ScMnCoSi₂ (space group #119)
functional: r²SCAN + SOC
Mn orbital moment for magnetization along the c axis: 0.019 μ_B
Co orbital moment for magnetization along the c axis: 0.019 μ_B
manganese orbital moment m_orb for S ∥ a: 0.021 μ_B